Compound & Space group & Functional & Result & measured \\
\hline
O3-NaCrO$_2$ & - & r2SCAN+U+rVV10 & average volume per atom 10 Å³ per atom & - \\
ThTiO4 & I41/a & HSE & calculated minimum direct energy gap 5.57 eV & - \\
tetragonal LiCuB$_2$Se$_4$ & I$\bar{4}$ & r²SCAN & average volume per atom 17 Å³ per atom & - \\
tetragonal Li$_2$LaNi$_2$ & I4/mmm & r2SCAN+rVV10 & ρ 5.12 g/cm³; E$_{compound}$ − E$_{competing}$ phases 146 meV/atom; energy of cohesion 3.48 eV atom⁻¹; density of states at the Fermi level 0.52 per eV per atom & - \\
cubic Sc$_3$Al & Pm$\bar{3}$m & GGA-PBE & net magnetic moment μ 0.0 μ_B/atom & - \\
monoclinic Lu$_4$W$_3$Mo$_3$O$_{24}$ & C2 & r²SCAN & average volume per atom 13 Å³ per atom & - \\
monoclinic OsAsTe & P2$_1$/c & r²SCAN & ρ 10.83 g/cm³; E$_{compound}$ − E$_{competing}$ phases 60 meV/atom; energy of cohesion 4.63 eV atom⁻¹ & density = 10.99 g/cm³ (arsenopyrite type, 298 K, X-ray density) \\
tetragonal LiGaO$_2$ & I4$_1$/amd & r²SCAN & heat of formation -2.2 eV atom⁻¹ & - \\